DFT results

| Compound | Symmetry | Case | Method | Remark | Result |
|---|---|---|---|---|---|
| orthorhombic nickel monosilicide | Pmmn, no. 59 | - | SCAN | - | mean density of states in a window of roughly ±0.2 eV centred on E_F 0.254 states/eV per atom; ⟨v_F⟩ 6.174 10⁵ m/s |
| tetragonal LuZnTlC2 (lutetium zinc thallium carbide) | P-4m2, no. 115 | - | LDA (VWN) | doubtful | mean density of states in a window of roughly ±0.2 eV centred on E_F 0.330 states/eV per atom |
| 1T-platinum diselenide | - | at 3 GPa | DFT (LDA) | - | mean density of states in a window of roughly ±0.2 eV centred on E_F 0.251 states/eV per atom |
| tetragonal CuSiSb2 | P4/mmm, no. 123 | at 4 GPa | rSCAN | - | mean density of states in a window of roughly ±0.2 eV centred on E_F 0.463 states/eV per atom |
| MoB2 | P63/mmc | +3% biaxial strain in the (11-20) plane | LAK | - | mean density of states in a window of roughly ±0.2 eV centred on E_F 0.179 states/eV per atom |
| SnSi6C3 | Cm | at 6 GPa | GFN1-xTB (tight binding) | - | mean density of states in a window of roughly ±0.2 eV centred on E_F 0.334 states/eV per atom |
| orthorhombic lanthanum monogermanide | Pnma, no. 62 | - | r2SCAN+rVV10 | - | mean density of states in a window of roughly ±0.2 eV centred on E_F 0.764 states/eV per atom |
| tetragonal CaMnFeP2 (calcium manganese iron phosphide) | I-4m2, no. 119 | - | DFT-r2SCAN | - | mean density of states in a window of roughly ±0.2 eV centred on E_F 0.799 states/eV per atom |
| TiVS4 | - | sheet, on the lattice of HfVS4 | DFT-PBEsol | - | mean density of states in a window of roughly ±0.2 eV centred on E_F 0.555 states/eV per atom; spin polarization near the Fermi level 92.21 %; largest single-site spin moment (m_max) 0.971 μB |
| hexagonal PdNi2 intermetallic | P63/mmc, no. 194 | at 5 GPa | DFT-PBEsol | - | mean density of states in a window of roughly ±0.2 eV centred on E_F 1.960 states/eV per atom; spin polarization near the Fermi level -69.61 %; largest single-site spin moment (m_max) 0.638 μB |
| Sn3Ge2 | P4/mbm | -0.5% uniaxial strain along [110] | DFT (LDA) | - | mean density of states in a window of roughly ±0.2 eV centred on E_F 0.468 states/eV per atom; E_strain 0.176 meV atom⁻¹; uniaxial normal stress (compression negative) -0.261 GPa |
| BaCrSb2 | I4/mmm | - | DFT-PBE | - | mean density of states in a window of roughly ±0.2 eV centred on E_F 0.756 states/eV per atom; largest single-site spin moment (m_max) 3.277 μB |
| hexagonal WMoN2 (tungsten molybdenum nitride) | P-6m2, no. 187 | -2% isotropic strain within the (0001) plane | rSCAN | - | mean density of states in a window of roughly ±0.2 eV centred on E_F 0.538 states/eV per atom; ⟨v_F⟩ 6.402 10⁵ m/s |
| trigonal Co2ZrSi6 (cobalt zirconium silicide) | P-3m1, no. 164 | - | DFT-PBEsol | - | mean density of states in a window of roughly ±0.2 eV centred on E_F 0.310 states/eV per atom |
| tetragonal SnGe3 (tin germanide) | P-4m2, no. 115 | +1% isotropic strain within the (110) plane | DFT-PBE | - | mean density of states in a window of roughly ±0.2 eV centred on E_F 0.068 states/eV per atom; E_strain 1.701 meV atom⁻¹; avg. in-plane stress (+ = tension) 0.863 GPa |
| orthorhombic TiZr2NbSi4 (titanium zirconium niobium silicide) | Pmm2, no. 25 | - | DFT-PBE | - | mean density of states in a window of roughly ±0.2 eV centred on E_F 0.573 states/eV per atom |